Relaxed structures from a DFT study of interstitial Pt inside the layer in free-standing monolayer 2H-MoTe2

They can include metastable forms and reference structures, such as a clean host or a free molecule. Learned potentials proposed many of the starting structures, and made any amorphous part.

A slab (Mo36PtTe72, net moment 2 μB), relaxed in HSE06:
109
Lattice="21.0747 0 0 -10.5374 18.2512 0 0 0 20" pbc="T T F"
Te 15.809 5.234 8.12
Te 10.654 14.14 8.114
Te 1.545 17.13 8.108
Te -8.646 17.193 8.147
Te 3.546 2.022 8.23
Te 7.034 2.037 8.205
Te 10.535 2.011 8.21
Te 17.6 2.267 8.179
Te 1.781 5.108 8.218
Te 5.283 5.083 8.212
Te 8.791 5.073 8.223
Te 12.309 5.061 8.22
Te -1.712 5.216 8.157
Te 3.53 8.128 8.205
Te 7.031 8.129 8.217
Te 10.534 8.109 8.201
Te 14.037 8.141 8.215
Te -3.5 8.161 8.22
Te 0.024 8.159 8.198
Te 1.737 11.138 8.208
Te 12.307 11.136 8.207
Te -5.267 11.151 8.194
Te -1.776 11.152 8.199
Te 5.257 11.169 8.211
Te 8.793 11.17 8.227
Te -0.083 14.14 8.198
Te 3.369 14.135 8.155
Te -6.989 14.176 8.231
Te -3.529 14.169 8.194
Te 5.083 17.117 8.209
Te -5.233 17.223 8.192
Te -1.812 17.216 8.218
Te 14.097 1.952 8.304
Te 0.052 2.062 8.26
Te 7.003 14.236 8.277
Te 8.926 17.129 8.323
Mo 7.006 0.01 10
Pt 18.623 0.615 9.999
Mo 16.057 0.806 10
Mo 8.793 3.027 10
Mo 12.274 3.031 10
Mo 1.805 3.085 10
Mo 5.304 3.054 10
Mo -1.695 3.309 10
Mo 15.829 3.384 10
Mo -3.499 6.126 10
Mo 3.537 6.114 10
Mo 7.033 6.097 10
Mo 10.559 6.092 10
Mo 14.071 6.109 10
Mo 0.01 6.162 10
Mo 1.769 9.13 10
Mo 5.266 9.146 10
Mo 8.802 9.127 10
Mo 12.277 9.122 10
Mo -5.272 9.151 10
Mo -1.734 9.154 10
Mo -7.006 12.132 10
Mo -0.035 12.139 10
Mo -3.528 12.157 10
Mo 3.468 12.161 10
Mo 7.012 12.15 10
Mo 10.588 12.185 10
Mo 9 14.993 10
Mo 5.037 15.078 10
Mo -8.752 15.203 10
Mo -5.229 15.209 10
Mo -1.804 15.169 10
Mo 1.624 15.172 10
Mo 3.163 17.967 10
Mo -10.25 18.187 10
Mo -6.961 18.197 10
Mo -0.051 18.222 10
Te 14.097 1.952 11.696
Te 0.052 2.062 11.739
Te 7.003 14.236 11.723
Te 8.926 17.129 11.676
Te 3.546 2.022 11.77
Te 7.034 2.037 11.795
Te 10.535 2.011 11.79
Te 17.6 2.267 11.821
Te 1.78 5.108 11.782
Te 5.283 5.083 11.788
Te 8.791 5.073 11.777
Te 12.309 5.061 11.78
Te -1.712 5.216 11.842
Te 3.53 8.128 11.795
Te 7.031 8.129 11.782
Te 10.534 8.109 11.799
Te 14.037 8.141 11.785
Te -3.5 8.161 11.779
Te 0.024 8.159 11.802
Te 1.737 11.138 11.792
Te 12.307 11.136 11.792
Te -5.267 11.151 11.806
Te -1.776 11.152 11.801
Te 5.257 11.17 11.789
Te 8.793 11.17 11.773
Te -0.083 14.14 11.802
Te 3.369 14.135 11.845
Te -6.989 14.176 11.769
Te -3.529 14.169 11.806
Te 5.082 17.117 11.791
Te -5.233 17.223 11.808
Te -1.812 17.216 11.782
Te 15.809 5.234 11.88
Te 10.653 14.14 11.886
Te 1.545 17.13 11.892
Te -8.647 17.193 11.853

A slab (Mo36PtTe72, net moment 4 μB), relaxed in HSE06:
109
Lattice="21.0747 0 0 -10.5374 18.2512 0 0 0 20" pbc="T T F"
Te -1.718 5.22 8.141
Te 15.81 5.232 8.113
Te 10.663 14.136 8.122
Te 1.544 17.126 8.11
Te -8.632 17.179 8.119
Te 3.545 2.024 8.217
Te 7.033 2.039 8.202
Te 10.531 2.012 8.212
Te 17.608 2.235 8.19
Te 1.779 5.098 8.214
Te 5.283 5.084 8.217
Te 8.793 5.076 8.222
Te 12.308 5.068 8.214
Te 3.532 8.129 8.203
Te 7.032 8.132 8.217
Te 10.534 8.113 8.202
Te 14.036 8.138 8.214
Te -3.502 8.16 8.218
Te 0.026 8.151 8.207
Te -5.265 11.147 8.197
Te -1.775 11.148 8.197
Te 1.74 11.142 8.209
Te 12.31 11.133 8.205
Te 5.262 11.176 8.212
Te 8.794 11.173 8.224
Te -0.085 14.138 8.198
Te 3.377 14.147 8.16
Te -6.983 14.165 8.223
Te -3.529 14.169 8.195
Te 5.094 17.149 8.196
Te -5.239 17.227 8.203
Te -1.815 17.217 8.215
Te 14.075 1.936 8.318
Te 0.035 2.033 8.282
Te 7.007 14.252 8.282
Te 8.953 17.119 8.279
Mo 7.008 0.015 10
Pt 18.686 0.626 9.997
Mo 16.049 0.843 10
Mo 5.295 3.046 10
Mo 8.785 3.031 10
Mo 12.262 3.049 10
Mo 1.819 3.075 9.999
Mo -1.717 3.338 9.999
Mo 15.823 3.404 10
Mo -3.489 6.128 10
Mo 0.007 6.135 10
Mo 3.527 6.114 10
Mo 7.036 6.1 10
Mo 10.56 6.096 10
Mo 14.067 6.111 10
Mo -5.273 9.145 10
Mo 1.777 9.129 10
Mo 5.267 9.146 10
Mo 8.8 9.133 10
Mo 12.279 9.124 10
Mo -1.739 9.151 10
Mo -0.038 12.134 10
Mo 14.069 12.131 10
Mo -3.525 12.154 10
Mo 3.472 12.167 10
Mo 7.019 12.158 10
Mo 10.593 12.177 10
Mo 9.013 15.013 9.999
Mo 5.043 15.106 10
Mo -8.729 15.205 9.999
Mo -5.237 15.199 10
Mo -1.807 15.172 10
Mo 1.62 15.166 10
Mo 3.152 17.97 10
Mo -10.213 18.124 9.999
Mo -6.986 18.216 9.999
Mo -0.06 18.219 10
Te 14.075 1.936 11.682
Te 0.035 2.033 11.717
Te 7.008 14.252 11.717
Te 8.951 17.12 11.717
Te 3.545 2.024 11.782
Te 7.033 2.039 11.797
Te 10.531 2.012 11.788
Te 17.609 2.233 11.807
Te 1.779 5.097 11.785
Te 5.283 5.084 11.783
Te 8.792 5.076 11.777
Te 12.308 5.068 11.786
Te 3.532 8.129 11.796
Te 7.032 8.132 11.783
Te 10.534 8.113 11.798
Te 14.036 8.138 11.786
Te -3.502 8.16 11.782
Te 0.026 8.151 11.793
Te -5.265 11.147 11.803
Te -1.775 11.148 11.802
Te 1.74 11.142 11.79
Te 12.31 11.133 11.795
Te 5.262 11.176 11.787
Te 8.794 11.174 11.776
Te -0.085 14.138 11.802
Te 3.378 14.146 11.84
Te -6.983 14.165 11.777
Te -3.529 14.169 11.805
Te 5.095 17.149 11.804
Te -5.239 17.227 11.796
Te -1.815 17.217 11.785
Te -1.717 5.219 11.858
Te 15.811 5.231 11.887
Te 10.662 14.136 11.877
Te 1.544 17.126 11.89
Te -8.632 17.179 11.879

A slab (Mo36PtTe72), relaxed in HSE06:
109
Lattice="21.0747 0 0 -10.5374 18.2512 0 0 0 20" pbc="T T F"
Te 15.809 5.242 8.118
Te 10.62 14.151 8.145
Te 1.57 17.133 8.105
Te -8.659 17.196 8.139
Te 3.542 2.018 8.23
Te 7.035 2.032 8.202
Te 10.541 2.009 8.211
Te 17.598 2.282 8.172
Te 1.775 5.105 8.216
Te 5.28 5.076 8.213
Te 8.792 5.067 8.225
Te 12.311 5.059 8.217
Te -1.713 5.231 8.153
Te 3.526 8.121 8.208
Te 7.03 8.116 8.212
Te 10.535 8.105 8.202
Te 14.034 8.145 8.219
Te -3.5 8.169 8.219
Te 0.024 8.165 8.199
Te 1.736 11.14 8.2
Te 5.251 11.148 8.213
Te 12.305 11.14 8.2
Te -5.269 11.157 8.196
Te -1.775 11.159 8.201
Te 8.793 11.155 8.233
Te -0.069 14.143 8.2
Te 3.401 14.14 8.188
Te -7.002 14.179 8.235
Te -3.527 14.176 8.194
Te 7 14.174 8.23
Te 5.125 17.118 8.214
Te -5.236 17.223 8.195
Te -1.801 17.218 8.222
Te 14.106 1.953 8.306
Te 0.044 2.061 8.267
Te 8.89 17.136 8.33
Mo 7.009 0.01 10
Pt 18.647 0.658 10
Mo 16.074 0.821 10
Mo 5.305 3.046 10
Mo 8.795 3.02 10
Mo 12.279 3.032 10
Mo 1.801 3.083 10
Mo -1.702 3.334 10
Mo 15.833 3.398 10
Mo -3.499 6.133 10
Mo 3.53 6.106 10
Mo 7.032 6.09 10
Mo 10.564 6.087 10
Mo 14.068 6.107 10
Mo 0.007 6.167 10
Mo 1.768 9.138 10
Mo 5.271 9.127 10
Mo 8.795 9.109 10
Mo 12.273 9.131 10
Mo -5.27 9.155 10
Mo -1.735 9.159 10
Mo -0.026 12.14 10
Mo 3.461 12.142 10
Mo 7.004 12.144 10
Mo 14.061 12.131 10
Mo -3.528 12.165 10
Mo 10.593 12.175 10
Mo 8.903 14.994 10
Mo 5.132 15.075 10
Mo -8.765 15.22 10
Mo -5.232 15.209 10
Mo -1.795 15.169 10
Mo 1.638 15.184 10
Mo 3.191 17.958 10
Mo -10.26 18.176 10
Mo -6.973 18.193 10
Mo -0.029 18.223 10
Te 14.106 1.953 11.695
Te 0.044 2.061 11.733
Te 8.89 17.136 11.671
Te 3.542 2.018 11.77
Te 7.035 2.032 11.798
Te 10.541 2.009 11.79
Te 17.598 2.281 11.829
Te 1.775 5.105 11.784
Te 5.28 5.076 11.787
Te 8.792 5.067 11.775
Te 12.31 5.059 11.783
Te -1.713 5.231 11.848
Te 3.526 8.121 11.792
Te 7.03 8.116 11.788
Te 10.535 8.106 11.798
Te 14.034 8.145 11.782
Te -3.5 8.169 11.781
Te 0.024 8.165 11.801
Te 1.736 11.14 11.8
Te 5.251 11.148 11.787
Te 12.305 11.14 11.8
Te -5.269 11.157 11.804
Te -1.775 11.159 11.799
Te 8.793 11.155 11.766
Te -0.069 14.143 11.8
Te 3.401 14.14 11.812
Te -7.002 14.179 11.765
Te -3.527 14.176 11.806
Te 7 14.174 11.77
Te 5.125 17.118 11.787
Te -5.236 17.223 11.805
Te -1.801 17.218 11.778
Te 15.809 5.242 11.883
Te 10.62 14.151 11.855
Te 1.57 17.133 11.895
Te -8.659 17.196 11.861

A slab (Mo36PtTe72, charge -1, net moment 1 μB), relaxed in r2SCAN+rVV10:
109
Lattice="21.2375 0 0 -10.6187 18.3922 0 0 0 20" pbc="T T F"
Te -1.729 5.262 8.14
Te 15.933 5.268 8.108
Te -8.733 17.322 8.128
Te 1.591 17.258 8.098
Te 3.567 2.028 8.218
Te 7.091 2.04 8.197
Te 10.629 2.018 8.205
Te 17.749 2.253 8.176
Te 1.781 5.134 8.213
Te 5.319 5.107 8.21
Te 8.865 5.099 8.22
Te 12.412 5.093 8.207
Te -3.528 8.225 8.214
Te 0.022 8.225 8.194
Te 3.551 8.18 8.204
Te 7.085 8.172 8.204
Te 10.619 8.165 8.201
Te 14.144 8.203 8.21
Te -5.31 11.24 8.192
Te -1.788 11.243 8.193
Te 1.751 11.229 8.192
Te 5.295 11.234 8.209
Te 8.857 11.239 8.226
Te 12.398 11.227 8.192
Te -0.064 14.249 8.192
Te -7.059 14.283 8.222
Te -3.554 14.283 8.19
Te 3.454 14.263 8.205
Te 7.058 14.284 8.207
Te 10.68 14.269 8.168
Te -1.81 17.345 8.213
Te 5.192 17.268 8.19
Te -5.282 17.351 8.194
Te 14.21 1.939 8.313
Te 0.044 2.056 8.263
Te 8.948 17.268 8.276
Mo 7.068 0.001 10
Pt 18.849 0.681 10
Mo 16.21 0.842 10
Mo 8.863 3.036 10
Mo 1.82 3.093 10
Mo 5.342 3.059 10
Mo 12.377 3.058 10
Mo -1.707 3.364 10
Mo 15.953 3.427 10
Mo 3.553 6.147 10
Mo 7.088 6.131 10
Mo 10.651 6.127 10
Mo -3.521 6.176 10
Mo -0.001 6.211 10
Mo 14.176 6.155 10
Mo -5.313 9.222 10
Mo -1.749 9.23 10
Mo 1.781 9.212 10
Mo 5.316 9.192 10
Mo 8.858 9.177 10
Mo 12.374 9.203 10
Mo -0.027 12.229 10
Mo 3.49 12.231 10
Mo 14.167 12.226 10
Mo -3.553 12.256 10
Mo 7.059 12.251 10
Mo 10.671 12.259 10
Mo 8.915 15.142 10
Mo 5.232 15.217 10
Mo -8.821 15.336 10
Mo -5.28 15.316 10
Mo -1.806 15.283 10
Mo 1.651 15.296 10
Mo 3.218 18.089 10
Mo -10.352 18.281 10
Mo -7.037 18.335 10
Mo -0.029 18.351 10
Te 14.21 1.939 11.687
Te 0.044 2.056 11.737
Te 8.948 17.268 11.724
Te 3.566 2.028 11.782
Te 7.091 2.04 11.803
Te 10.629 2.018 11.795
Te 17.749 2.252 11.824
Te 1.781 5.134 11.787
Te 5.319 5.107 11.79
Te 8.865 5.099 11.78
Te 12.412 5.093 11.794
Te -3.528 8.225 11.786
Te 0.023 8.225 11.806
Te 3.551 8.18 11.796
Te 7.085 8.172 11.796
Te 10.619 8.165 11.799
Te 14.144 8.203 11.79
Te -5.31 11.24 11.808
Te -1.788 11.243 11.807
Te 1.751 11.229 11.809
Te 5.295 11.234 11.791
Te 8.857 11.24 11.774
Te 12.398 11.227 11.808
Te -0.064 14.249 11.808
Te -7.059 14.283 11.778
Te -3.554 14.283 11.81
Te 3.454 14.263 11.795
Te 7.058 14.285 11.792
Te 10.68 14.269 11.832
Te -1.81 17.345 11.787
Te 5.192 17.268 11.809
Te -5.282 17.351 11.806
Te -1.729 5.262 11.86
Te 15.933 5.268 11.892
Te -8.733 17.322 11.871
Te 1.592 17.258 11.902

A slab (Mo36PtTe72, charge -1, net moment 3 μB), relaxed in r2SCAN+rVV10:
109
Lattice="21.2375 0 0 -10.6187 18.3922 0 0 0 20" pbc="T T F"
Te -1.728 5.241 8.147
Te 15.935 5.263 8.107
Te 10.725 14.251 8.127
Te -8.717 17.318 8.137
Te 1.566 17.251 8.1
Te 3.572 2.028 8.22
Te 7.092 2.042 8.199
Te 10.624 2.015 8.207
Te 17.747 2.232 8.184
Te 1.79 5.134 8.214
Te 5.325 5.113 8.208
Te 8.866 5.103 8.218
Te 12.413 5.096 8.212
Te -3.525 8.216 8.217
Te 0.024 8.214 8.194
Te 3.559 8.184 8.2
Te 7.088 8.185 8.211
Te 10.619 8.169 8.198
Te 14.149 8.2 8.206
Te -5.305 11.234 8.189
Te -1.788 11.232 8.19
Te 1.755 11.224 8.203
Te 12.402 11.222 8.201
Te 5.304 11.255 8.206
Te 8.859 11.254 8.217
Te -0.078 14.244 8.193
Te 3.412 14.249 8.158
Te -7.042 14.279 8.219
Te -3.553 14.273 8.189
Te -5.275 17.348 8.188
Te -1.823 17.34 8.207
Te 5.145 17.265 8.189
Te 14.2 1.938 8.309
Te 0.053 2.059 8.254
Te 7.06 14.355 8.267
Te 8.996 17.262 8.267
Pt 18.819 0.626 9.999
Mo 16.182 0.834 9.999
Mo 8.862 3.042 10
Mo 1.823 3.093 10
Mo 5.343 3.065 10
Mo 12.374 3.055 10
Mo -1.703 3.329 10
Mo 15.947 3.42 10
Mo 7.092 6.136 10
Mo 10.645 6.134 10
Mo -3.521 6.166 10
Mo 0.005 6.2 10
Mo 3.563 6.154 10
Mo 14.185 6.162 10
Mo -5.313 9.219 10
Mo -1.745 9.223 10
Mo 1.786 9.197 10
Mo 5.311 9.212 10
Mo 8.867 9.197 10
Mo 12.378 9.193 10
Mo -7.058 12.227 10
Mo -3.55 12.245 10
Mo -0.036 12.226 10
Mo 3.503 12.254 10
Mo 7.072 12.252 10
Mo 10.664 12.27 10
Mo 9.047 15.145 10
Mo 5.099 15.216 10
Mo -8.809 15.315 10
Mo -5.272 15.315 10
Mo -1.815 15.283 10
Mo 1.644 15.279 10
Mo 3.182 18.101 10
Mo -10.336 18.3 10
Mo -7.019 18.332 10
Mo -0.054 18.34 10
Mo -3.554 18.39 10
Te 14.2 1.938 11.691
Te 0.052 2.059 11.746
Te 7.06 14.355 11.732
Te 8.995 17.262 11.732
Te 3.572 2.028 11.78
Te 7.091 2.042 11.801
Te 10.624 2.015 11.793
Te 17.747 2.232 11.815
Te 1.79 5.134 11.786
Te 5.325 5.113 11.791
Te 8.866 5.103 11.782
Te 12.413 5.096 11.788
Te -3.525 8.216 11.784
Te 0.024 8.214 11.806
Te 3.559 8.184 11.8
Te 7.088 8.185 11.788
Te 10.619 8.169 11.802
Te 14.149 8.2 11.794
Te -5.305 11.234 11.811
Te -1.788 11.233 11.81
Te 1.755 11.224 11.796
Te 12.402 11.223 11.798
Te 5.304 11.255 11.794
Te 8.859 11.254 11.783
Te -0.078 14.244 11.807
Te 3.412 14.25 11.842
Te -7.042 14.279 11.781
Te -3.553 14.273 11.811
Te -5.275 17.348 11.812
Te -1.823 17.34 11.793
Te 5.146 17.265 11.81
Te -1.728 5.241 11.853
Te 15.935 5.263 11.893
Te 10.725 14.252 11.873
Te -8.717 17.318 11.863
Te 1.566 17.251 11.9

A slab (Mo36PtTe72, charge -1, net moment 5 μB), relaxed in r2SCAN+rVV10:
109
Lattice="21.2375 0 0 -10.6187 18.3922 0 0 0 20" pbc="T T F"
Te -1.739 5.253 8.128
Te 15.932 5.292 8.106
Te 3.403 14.227 8.133
Te 10.736 14.245 8.12
Te 1.583 17.247 8.102
Te -8.709 17.308 8.114
Te 3.568 2.032 8.211
Te 7.096 2.044 8.199
Te 10.631 2.007 8.21
Te 17.722 2.247 8.187
Te 1.783 5.124 8.211
Te 5.326 5.11 8.213
Te 8.874 5.099 8.216
Te 12.429 5.098 8.223
Te -3.532 8.231 8.217
Te 0.019 8.205 8.2
Te 3.557 8.176 8.198
Te 7.092 8.18 8.214
Te 10.624 8.166 8.199
Te 14.15 8.221 8.196
Te -5.305 11.245 8.189
Te -1.789 11.236 8.189
Te 1.749 11.212 8.203
Te 5.301 11.246 8.21
Te 8.861 11.249 8.214
Te 12.402 11.224 8.204
Te -0.075 14.246 8.202
Te -7.04 14.278 8.214
Te -3.554 14.279 8.189
Te 5.175 17.241 8.223
Te -1.82 17.341 8.203
Te -5.28 17.357 8.201
Te 14.215 1.943 8.302
Te 0.027 2.032 8.273
Te 7.066 14.349 8.276
Te 8.996 17.25 8.258
Mo 7.073 0.004 10.001
Pt 18.832 0.625 9.994
Mo 16.185 0.851 9.998
Mo 8.865 3.042 10.001
Mo 12.384 3.042 10
Mo 1.826 3.086 10
Mo 5.337 3.056 10.001
Mo -1.719 3.368 9.999
Mo 15.944 3.449 9.999
Mo 3.553 6.146 10
Mo 7.099 6.129 10.001
Mo 10.648 6.133 10.001
Mo -3.522 6.182 10
Mo -0.002 6.177 10
Mo 14.204 6.202 10
Mo -5.322 9.236 10.001
Mo -1.752 9.228 10.001
Mo 1.785 9.186 10.001
Mo 5.308 9.199 10
Mo 8.873 9.196 10.001
Mo 12.383 9.194 10.001
Mo -7.059 12.234 10.001
Mo -0.037 12.218 10.001
Mo 3.491 12.245 10
Mo 7.077 12.238 10
Mo -3.548 12.252 10.001
Mo 10.663 12.27 10
Mo 5.066 15.15 9.999
Mo 9.074 15.139 9.999
Mo -8.801 15.318 10
Mo -5.28 15.313 10.001
Mo -1.821 15.292 10.001
Mo 1.667 15.27 10
Mo 3.191 18.114 9.999
Mo -10.311 18.245 10
Mo -0.051 18.325 10
Mo -7.046 18.352 10.001
Te 14.217 1.943 11.697
Te 0.027 2.033 11.726
Te 7.067 14.349 11.723
Te 8.992 17.252 11.737
Te 3.567 2.033 11.79
Te 7.096 2.044 11.802
Te 10.631 2.007 11.791
Te 17.724 2.245 11.808
Te 1.783 5.124 11.789
Te 5.326 5.11 11.788
Te 8.874 5.099 11.785
Te 12.429 5.098 11.778
Te -3.532 8.23 11.784
Te 0.019 8.204 11.8
Te 3.557 8.175 11.802
Te 7.092 8.18 11.787
Te 10.624 8.166 11.802
Te 14.15 8.221 11.806
Te -5.305 11.245 11.813
Te -1.789 11.236 11.813
Te 1.749 11.212 11.798
Te 5.301 11.247 11.79
Te 8.86 11.25 11.786
Te 12.401 11.224 11.798
Te -0.075 14.246 11.799
Te -7.041 14.278 11.787
Te -3.554 14.279 11.812
Te 5.176 17.242 11.775
Te -1.819 17.341 11.799
Te -5.281 17.357 11.8
Te -1.739 5.252 11.871
Te 15.933 5.291 11.894
Te 3.404 14.228 11.867
Te 10.735 14.246 11.88
Te 1.584 17.247 11.898
Te -8.711 17.308 11.886

A slab (Mo36PtTe72, charge -1, net moment 1 μB), relaxed in HSE06:
109
Lattice="21.0747 0 0 -10.5374 18.2512 0 0 0 20" pbc="T T F"
Te -1.715 5.236 8.147
Te 15.813 5.235 8.113
Te 1.565 17.126 8.107
Te -8.65 17.189 8.136
Te 3.543 2.017 8.228
Te 7.036 2.031 8.203
Te 10.541 2.009 8.212
Te 17.621 2.244 8.19
Te 1.771 5.106 8.22
Te 5.279 5.077 8.217
Te 8.795 5.068 8.227
Te 12.314 5.064 8.214
Te 3.526 8.127 8.21
Te 7.031 8.121 8.213
Te 10.537 8.11 8.206
Te 14.036 8.143 8.218
Te -3.5 8.168 8.22
Te 0.024 8.17 8.2
Te 1.736 11.146 8.201
Te 12.308 11.14 8.2
Te -5.267 11.155 8.197
Te -1.775 11.16 8.2
Te 5.254 11.16 8.216
Te 8.794 11.162 8.233
Te -0.073 14.142 8.198
Te -6.996 14.175 8.231
Te -3.526 14.174 8.195
Te 3.405 14.152 8.192
Te 7.004 14.194 8.234
Te 10.622 14.152 8.156
Te 5.13 17.143 8.207
Te -5.235 17.221 8.197
Te -1.803 17.216 8.22
Te 14.09 1.929 8.322
Te 0.048 2.052 8.276
Te 8.909 17.138 8.291
Mo 7.011 0.008 10
Pt 18.706 0.671 10
Mo 16.071 0.854 10
Mo 5.304 3.044 10
Mo 8.792 3.021 10
Mo 12.27 3.046 10
Mo 1.81 3.081 10
Mo -1.692 3.355 10
Mo 15.827 3.413 10
Mo -3.494 6.14 10
Mo 3.528 6.111 10
Mo 7.033 6.094 10
Mo 10.568 6.09 10
Mo 14.067 6.113 10
Mo 0.002 6.174 10
Mo 1.768 9.145 10
Mo 5.273 9.134 10
Mo 8.794 9.116 10
Mo 12.278 9.134 10
Mo -5.271 9.155 10
Mo -1.736 9.164 10
Mo -0.031 12.14 10
Mo 3.46 12.149 10
Mo 14.064 12.132 10
Mo -3.526 12.164 10
Mo 7.01 12.156 10
Mo 10.598 12.169 10
Mo 8.906 15.019 10
Mo 5.135 15.094 10
Mo -8.746 15.214 10
Mo -5.232 15.204 10
Mo -1.797 15.169 10
Mo 1.627 15.175 10
Mo 3.172 17.959 10
Mo -10.247 18.153 10
Mo -6.97 18.192 10
Mo -0.041 18.217 10
Te 14.09 1.929 11.679
Te 0.048 2.052 11.724
Te 8.909 17.138 11.708
Te 3.543 2.017 11.771
Te 7.036 2.031 11.796
Te 10.541 2.009 11.788
Te 17.621 2.244 11.811
Te 1.771 5.106 11.78
Te 5.279 5.077 11.783
Te 8.795 5.068 11.773
Te 12.314 5.064 11.786
Te 3.526 8.127 11.79
Te 7.031 8.121 11.787
Te 10.536 8.11 11.794
Te 14.036 8.144 11.782
Te -3.5 8.169 11.78
Te 0.024 8.17 11.799
Te 1.736 11.146 11.799
Te 12.308 11.141 11.8
Te -5.267 11.155 11.803
Te -1.775 11.16 11.8
Te 5.254 11.16 11.783
Te 8.794 11.162 11.767
Te -0.073 14.142 11.802
Te -6.996 14.175 11.769
Te -3.526 14.174 11.805
Te 3.405 14.152 11.807
Te 7.004 14.193 11.765
Te 10.622 14.153 11.844
Te 5.13 17.143 11.794
Te -5.235 17.221 11.803
Te -1.803 17.216 11.78
Te -1.715 5.236 11.853
Te 15.813 5.235 11.888
Te 1.565 17.126 11.893
Te -8.65 17.189 11.864

A slab (Mo36PtTe72, charge -1, net moment 3 μB), relaxed in HSE06:
109
Lattice="21.0747 0 0 -10.5374 18.2512 0 0 0 20" pbc="T T F"
Te 15.812 5.226 8.114
Te 10.656 14.138 8.122
Te 1.542 17.121 8.11
Te -8.639 17.184 8.143
Te 3.546 2.017 8.229
Te 7.033 2.033 8.205
Te 10.534 2.008 8.212
Te 17.619 2.225 8.194
Te 1.776 5.106 8.221
Te 5.282 5.082 8.215
Te 8.793 5.072 8.226
Te 12.311 5.064 8.217
Te -1.716 5.219 8.152
Te 3.53 8.131 8.207
Te 7.031 8.132 8.219
Te 10.535 8.112 8.204
Te 14.038 8.138 8.215
Te -3.5 8.159 8.221
Te 0.023 8.161 8.199
Te -5.266 11.148 8.195
Te 1.737 11.143 8.21
Te 12.31 11.136 8.207
Te -1.777 11.151 8.198
Te 5.26 11.178 8.213
Te 8.793 11.175 8.226
Te -0.087 14.136 8.196
Te 3.372 14.145 8.158
Te -6.984 14.17 8.227
Te -3.528 14.166 8.195
Te 5.092 17.143 8.202
Te -5.232 17.218 8.193
Te -1.814 17.212 8.217
Te 14.079 1.927 8.32
Te 0.053 2.052 8.27
Te 7.005 14.254 8.283
Te 8.942 17.129 8.288
Mo 7.006 0.005 10
Pt 18.684 0.63 10
Mo 16.051 0.84 10
Mo 5.303 3.049 10
Mo 8.789 3.025 10
Mo 12.263 3.044 10
Mo 1.812 3.081 10
Mo -1.691 3.328 10
Mo 15.823 3.401 10
Mo -3.495 6.13 10
Mo 3.534 6.117 10
Mo 7.033 6.098 10
Mo 10.562 6.094 10
Mo 14.069 6.112 10
Mo 0.003 6.165 10
Mo -5.272 9.149 10
Mo 1.769 9.133 10
Mo 8.801 9.132 10
Mo 12.28 9.124 10
Mo -1.735 9.156 10
Mo 5.266 9.151 10
Mo -7.003 12.131 10
Mo -0.04 12.138 10
Mo -3.527 12.154 10
Mo 3.468 12.166 10
Mo 7.016 12.158 10
Mo 10.592 12.178 10
Mo 9.005 15.012 10
Mo 5.036 15.096 10
Mo -8.736 15.196 10
Mo -5.228 15.202 10
Mo -1.806 15.166 10
Mo 1.612 15.162 10
Mo 3.145 17.964 10
Mo -10.238 18.165 10
Mo -6.958 18.191 10
Mo -0.061 18.214 10
Te 14.079 1.927 11.68
Te 0.053 2.052 11.73
Te 7.005 14.254 11.716
Te 8.942 17.129 11.711
Te 3.546 2.017 11.771
Te 7.033 2.033 11.794
Te 10.534 2.008 11.788
Te 17.619 2.225 11.806
Te 1.776 5.106 11.779
Te 5.282 5.082 11.784
Te 8.793 5.072 11.774
Te 12.311 5.064 11.783
Te -1.716 5.219 11.848
Te 3.53 8.131 11.793
Te 7.031 8.132 11.78
Te 10.535 8.112 11.796
Te 14.038 8.138 11.785
Te -3.5 8.159 11.779
Te 0.023 8.161 11.8
Te -5.266 11.148 11.804
Te 1.737 11.143 11.789
Te 12.31 11.136 11.793
Te -1.777 11.15 11.802
Te 5.26 11.178 11.787
Te 8.793 11.175 11.773
Te -0.087 14.136 11.804
Te 3.372 14.145 11.842
Te -6.984 14.17 11.772
Te -3.528 14.166 11.805
Te 5.091 17.142 11.799
Te -5.232 17.218 11.807
Te -1.814 17.212 11.783
Te 15.812 5.227 11.886
Te 10.656 14.138 11.878
Te 1.542 17.121 11.89
Te -8.639 17.184 11.856
